Calculated properties

When the gas-phase reaction SnCl3(StBu) → SnCl3(SH) + Me2C=CH2 is calculated with r²SCAN-D4//PBE0-D3(BJ) (remark: not checked against measurements), the ΔrH(298 K) is 83.7 kJ mol⁻¹.
When the initial uptake of AsH3 with no inhibitor on bare Si(100), with buckled dimers (p(2×2)) versus methylated amorphous SiO2 (a model of SiOCH), with 2.8 Si-CH3 and 1.4 OH per nm² (partial pressure of the precursor: 10 Pa) is calculated with transition-state theory on optB88-vdW//r²SCAN+rVV10 (no better than guessing on published processes) (remark: r2SCAN+rVV10 missed its lab check on sticking probabilities; first steps on ideal surfaces, not a film's selectivity; one patch of a glass that a learned potential made; the limits are for a further step that takes 1 s or no time; the slab may have a lower form; this approach missed its lab check on selectivity), the lower-limit uptake-rate ratio of bare silicon to SiOCH at 500 °C (log10 scale) is 13.9, the lower-limit uptake-rate ratio of bare silicon to SiOCH at 600 °C (log10 scale) is 10.9, the upper limit on the base-10 logarithm of the ratio of precursor uptake rates on bare silicon versus SiOCH at 500 °C is 16.6 and the upper limit on the base-10 logarithm of the ratio of precursor uptake rates on bare silicon versus SiOCH at 600 °C is 14.9.
We ran DFT-LDA on polar orthorhombic (Pca21) Hf0.5Zr0.5O2 with Y on 3.12% of the cation sites and H on 1.56% of the anion sites (zero stress, one Zr16Hf15YO63H special quasirandom structure (SQS)) (remark: not checked against measurements) and found that its bulk modulus K (VRH) is 229 GPa and its shear modulus G (VRH) is 112 GPa.
When a silicon self-interstitial in β-silicon nitride (spin state with total moment 1 μB for defect charge +1 and 0 μB for defect charge 0) is calculated with r2SCAN meta-GGA (remark: the spin is unsure), the generalised configuration coordinate offset ΔQ between the +1 and 0 charge states is 3.32 amu^½ Å and the largest shift in atomic position between the relaxed +1 and 0 charge states is 0.45 angstrom.
When tetrakis(dimethylamido)hafnium adsorbed on a full inhibitor layer of aniline (bound by aniline → C6H6N* + H*; 4.5 per nm²), less one molecule per cell, on pristine C54-TiSi2(001) (surface cell area 1.57 nm²) is calculated with transition-state theory on optB88-vdW//r²SCAN+rVV10 (remark: not checked against measurements; other bonds change too; the slab has a lower form; with estimated vibrations), the Arrhenius activation energy Ea,des for desorption of the intact molecule, T = 250 °C is 1.08 eV, the common logarithm of k_des in s⁻¹ for the molecularly adsorbed species leaving intact at 150 °C is 6.2, the common logarithm of k_des in s⁻¹ for the molecularly adsorbed species leaving intact at 250 °C is 8.7 and the common logarithm of k_des in s⁻¹ for the molecularly adsorbed species leaving intact at 350 °C is 10.3.
We ran r²SCAN-D4//ωB97X-D3(BJ) on the gas-phase dissociative electron attachment e⁻ + GeCl2(NMe2)2 → GeCl2(NMe2) + NMe2⁻ (remark: not checked against measurements) and found that its thermodynamic energy threshold E_thr at 0 K is 2.21 eV.
We ran HISS on a tungsten interstitial defect in wurtzite gallium(III) nitride (net magnetization 1 μB (q = +3), 2 μB (q = +2), metastable geometry for q = +3) (remark: the carrier changes its orbital on the way; from an extrapolated curve; such barriers missed their lab check, and real ones can be far lower) and found that its classical barrier to hole trapping by the defect in charge state +2, from configuration-coordinate curves is 0.30 eV.
When the reaction O-SiMe3* + H2O → O-H* + SiMe3(OH) (inhibitor's displacement; following O-H* + SiMe3(NMe2) → O-SiMe3* + HNMe2; the grafted Si is bonded to one O of the surface) on hydroxylated α-Al2O3(0001), with 15.3 bridging OH per nm² (1.37 nm² cell) is calculated with r²SCAN+rVV10 (remark: other bonds change too), the ΔZPE of reaction (separated reactants → separated products) is 0.02 eV.
We ran r²SCAN+rVV10 on the reaction H* + H* → H2(g) (recombinative desorption) at the two atoms of one dimer (Si-H and Si-H) on Si(001)-(2×1):Cl surface, apart from the reacting sites (2.36 nm² supercell) (remark: not checked against measurements) and found that its reaction energy ΔEr to the isolated products is 2.28 eV, its reaction energy to the adsorbed products, before desorption is 2.20 eV and its energy needed to release the adsorbed product into the gas phase is 0.08 eV.
We ran CCSD(T)//ωB97X-D3(BJ) on dissociative ionization of gaseous Rh(PF3) by electron impact yielding Rh⁺ + PF3 + 2 e⁻ (remark: not checked against measurements; an atom's spin-orbit lowering may be too small) and found that its thermodynamic energy threshold E_thr at 0 K is 9.67 eV.
We ran HSE06 on r²SCAN+rVV10 geometries on K_Ba at the 180° (100) domain wall in tetragonal BaTiO3 (a, b lattice-matched to SrTiO3, defect charge -1 e, position (0, 0, 0) in fractions of the non-polar parent unit cell, 1 defect/65 Å² of domain wall, wall constrained to stay flat while moving) (remark: not checked against measurements; may not be converged with the cell's length) and found that its ΔE‡ for motion of the undefected domain wall, same area of wall is 0.413 eV.
When antipolar orthorhombic (Pbca) HfO2 with Sc on 6.25% of the cation sites and compensating vacancies on 1.56% of the O sites (stress-free, one quasi-random Hf30Sc2O63 cell) is calculated with HSE06 on r²SCAN+rVV10 geometries (remark: not checked against measurements), the calculated VBM–CBM gap (counting any defect levels) is 5.1 eV.
When substitutional N at the O site in amorphous InGaZnO4 quenched at 270 K/ps (O site, d(O–Zn) = 2.00, 2.00 Å, d(O–In) = 2.09 Å and d(O–Ga) = 2.26 Å in the defect-free cell) is calculated with r2SCAN meta-GGA (remark: a learned potential made the glass; not checked against measurements, and a related check on crystals missed; the RPA puts such levels lower in energy; one site in one model; includes a lasting rearrangement of the glass), the transition level ε(+/-) measured down from the CBM is 0.28 eV.
We ran PBEsol + Landauer transport on P at the Σ3 (111)[1-10] symmetric tilt grain boundary in bcc W (interstitial, 2.87 solute atoms per nm²) (remark: the same calculation in r2SCAN missed its lab check on pure metals' clean boundaries; the functionals differ widely on the added resistance; may not be converged; the boundary changed form in its last relaxation) and found that its solute contribution to the specific grain boundary resistance is -0.010 fΩ m², its resistance-area product is 1.40 fΩ m², its 1 − T̄ (T̄ = mean electron transmission probability) is 56.6 % and its ballistic Landauer conductance per unit area is 0.4041 ×10¹⁵ S/m².
We ran r²SCAN-D4//ωB97X-D3(BJ) on the gas-phase dissociative electron attachment e⁻ + TeCl(OMe) → TeCl⁻ + OCH3 (remark: not checked against measurements) and found that its thermodynamic energy threshold E_thr at 0 K is -0.19 eV.
We ran B3LYP-D4/C-PCM with no outer waters on [V(H2O)6]²⁺ in aqueous solution (octahedral coordination, spin quartet) and found that its length of the O–H bond to the most positive H atom is 0.971 angstrom, its zero-point energy correction is 384.9 kJ mol⁻¹, its harmonic νs(V–L) is 336 1/cm and its vanadium coordination number (CN) is 6.
We ran B2GP-PLYP-D3(BJ)//ωB97X-D3(BJ) on the gas-phase dissociative ionization e⁻ + Sn(nBu)Cl3 → SnCl3⁺ + nBu + 2 e⁻ (remark: not checked against measurements) and found that its thermodynamic energy threshold E_thr at 0 K is 11.54 eV.
We ran one-shot HSE06 on r²SCAN+rVV10 orbitals and geometries on a free-standing (101) film of 8 cation layers cut from polar orthorhombic (Pca21) Hf0.5Zr0.5O2 (polar axis c, Hf and Zr in alternate planes, with 2 H2O taken up on each face per 37 Å² cell) (remark: not checked against measurements; it may have no barrier to the lower form; sensitive to the arrangement of H; only metastable; the k-mesh can miss a band edge) and found that its ionisation energy of the positively polarised face is 4.98 eV, its IP on the negative side of the polarization is 7.97 eV, its χ (P⁺ surface) is 0.65 eV, its electron affinity χ of the negatively poled surface is 3.64 eV and its calculated VBM–CBM gap (counting any surface states) is 4.3 eV.
When an O atom (bonded to 2 Ga and 1 Zn; to 1 In, 2 Ga and 1 Zn without the defect; 3.70 Å from the defect) at an O vacancy holding one H (charge -1; as H on metal; the missing O was bonded to 1 In, 1 Ga and 1 Zn; nearest metals In at 2.0 Å, Zn at 2.1 Å, Ga at 2.6 Å, Ga at 3.2 Å and Zn at 3.5 Å) in amorphous indium gallium zinc oxide with an atomic ratio of In:Ga:Zn = 1:2:1 is calculated with r2SCAN meta-GGA (remark: not checked against measurements; a learned potential made the glass; metals trap two of the electrons, and in HSE06 such forms are almost never as stable as charge +1; includes a lasting rearrangement of the glass; without the cell's charged background, about 0.2 eV higher per unit of positive charge; with the core hole its sign may differ), the initial-state contribution to the O 1s binding energy shift from the average over O atoms in the defect-free film is -0.08 eV and the initial-state O 1s core-level binding energy shift relative to the same atom in the defect-free structure is 0.01 eV.
When molybdenum in place of an nickel atom in amorphous Ni55W45 (site average) is calculated with r2SCAN meta-GGA (remark: not checked against measurements; a learned potential made the glass; only 2 sites gave a value; sites were chosen for an easy hop of the host's atom), the Eb(solute–V_Ni), neighbouring pair, positive for attraction is 0.01 eV.
We ran HSE06-D3(BJ)//r²SCAN+rVV10 on the reaction O-H* + MoO2Cl2 → O-MoO2Cl* + HCl (first ligand exchange) on Si0.5Ge0.5(100), with OH on each dimer's Si and H on its Ge, on alternate sides of the row (1.22 nm² supercell) (remark: r2SCAN+rVV10 missed its lab check on barriers; one random arrangement of the alloy) and found that its transition-state energy relative to the adsorbed state is 0.68 eV, its ETS − E(separated reactants) is -0.32 eV, its Eb,rev referenced to the adsorbed products is 0.73 eV and its energetic span δE, max(Ej − Ei) with state j after state i, desorption included is 0.68 eV.
When the reaction O-H* + Hf(OiPr)4 → O-Hf(OiPr)3* + iPrOH (Hf(OiPr)4 = tetraisopropoxohafnium) on Cu2O(100) with 5.6 bridging OH per nm² (a model of copper's native oxide) (1.43 nm² cell, gas at 10 Pa) is calculated with transition-state theory on r²SCAN+rVV10 (remark: this method missed its lab check on sticking probabilities; crowded by its periodic images; includes a rearrangement of the surface), the common logarithm of the net per-site reaction rate in s⁻¹ at 150 °C, competition from other reactions ignored is 4.1, the common logarithm of the net per-site reaction rate in s⁻¹ at 250 °C, competition from other reactions ignored is 4.1, the common logarithm of the net per-site reaction rate in s⁻¹ at 350 °C, competition from other reactions ignored is 4.0 and the common logarithm of the net per-site reaction rate in s⁻¹ at 450 °C, competition from other reactions ignored is 4.0.
We ran HSE06 hybrid DFT on aluminum at the titanium position in rutile (titania) (charge +1, spin 1, about Cs symmetry, nucleus: Ti with 6 O at 1.83 to 2.15 Å, 2.15 Å from the atom with the most spin) and found that its principal titanium-47 hyperfine parameter closest to zero is 2.91 MHz, its ⁴⁷Ti principal hyperfine coupling constant (intermediate in magnitude) is 3.09 MHz, its principal value of A(⁴⁷Ti) with the largest magnitude is 3.19 MHz and its core contribution to A_iso(⁴⁷Ti) is -0.80 MHz.
We ran ωB97M-V//ωB97X-D3(BJ) on the gas-phase reaction MoH2Cp2 + Si(OH)4 → MoH2(OSi(OH)3)Cp + CpH (second reactant: a molecular model of a silanol, in a model with no Si-H; surface modeled: silica) (remark: not checked against measurements; part of the path wasn't followed, so the barrier may be higher) and found that its 298 K activation enthalpy for the singlet channel measured from the separated-reactant asymptote is 158.8 kJ mol⁻¹.
When zinc at the lithium position in ferroelectric lithium tantalate is calculated with r2SCAN meta-GGA, the number of unpaired electrons per defect of charge +1 is 0.0 and the number of unpaired electrons per defect of charge 0 is 1.
When a shorted MIM structure with iridium-terminated IrAl(001) plates and a (001)-oriented P4mm PbTiO3 insulator (16 cation planes thick, ending in TiO2 below and PbO above, CsCl-type IrAl strained to fit the film, abrupt single-domain model) is calculated with PBEsol on r²SCAN+rVV10 geometries (remark: not checked against measurements; the electrode is strained by up to 8.3%; carriers spilled into the film in r2SCAN+rVV10, so barriers and fields reflect a pinned band edge, not the interface; such voltages were far off in lab checks, mostly with the wrong sign), the built-in bias from the top-minus-bottom electron barrier difference at zero electric displacement is 0.41 V.
When the reactant complex of the gas-phase protolysis MoH2Cp2 + HI → MoH2CpI + CpH (singlet) is calculated with ωB97X-D3(BJ), the entropy minus the summed entropies of the isolated reactants, all at 1 bar and 298 K is -132.0 J/(mol K) and the net charge of the first reactant fragment from Hirshfeld population analysis is 0.09 e.
When [Ti(C2H3O3)(OH)3(H2O)](aq) (distorted octahedral, singlet, ligand bound by 1 alcohol OH and 1 carboxyl O, protonated at coordinated alcohol O; ligand, in any protonation state: glycolate) is calculated with ωB97M-V/SMD//B3LYP-D4 with no outer waters, the orbital energy of the HOMO is -10.520 eV, the LUMO energy (may be a diffuse state) is 0.492 eV, the ΔE_solv (continuum model) is -186.3 kJ mol⁻¹ and the magnitude of the dipole moment is 14.25 D.
We ran rev-vdW-DF2 on CH3NH2 adsorbed on Si-terminated TaSi2(10-12) (remark: this method missed its lab check on binding energies) and found that its harmonic Gibbs free energy of adsorption at 10 Pa and 200 °C is 0.25 eV, its harmonic Gibbs free energy of adsorption at 10 Pa and 300 °C is 0.50 eV and its harmonic Gibbs free energy of adsorption at 10 Pa and 400 °C is 0.75 eV.
When Sc in place of Al paired with Sc in place of Al at the 180° domain wall on (11-20) in wurtzite AlN (the armchair inversion boundary, charge 0, defect at (0.333, 0.667, 0) and (-0.667, -0.333, 0) of the non-polar parent's cell, one defect per 107 Å² of wall, wall moving held flat) is calculated with r²SCAN+rVV10 (remark: not checked against measurements), the maximum cumulative energy rise as the domain wall passes the defect, easier direction is 2.176 eV, the largest overall uphill energy for the domain wall to get past the defect, harder of the two directions is 2.176 eV and the ΔE‡ for motion of the undefected domain wall, same area of wall is 2.042 eV.
When the reaction Cl* + H* → HCl(g) (recombinative desorption) at the two atoms of one dimer (Ge-Cl and Ge-H) on otherwise clean Ge(001)-2×1 (2.56 nm² cell) is calculated with RPBE//r²SCAN+rVV10 (remark: not checked against measurements), the reaction energy ΔEr to the isolated products is 1.29 eV, the reaction energy to the adsorbed products, before desorption is 1.34 eV and the energy needed to release the adsorbed product into the gas phase is -0.06 eV.
We ran HSE06-D3(BJ)//r²SCAN+rVV10 with a ωB97M-V cluster correction on the reaction SiHCl3(g) → SiHCl2* + Cl* (dissociative adsorption; SiHCl2 goes to the Si atom and Cl to the Ga atom) at the two atoms of one dimer (bare Si and bare Ga) on Si(001)-(2×1):H surface, apart from the reacting sites (2.36 nm² supercell) (remark: not checked against measurements) and found that its ΔE_ads before reaction (negative if bound) is -0.52 eV.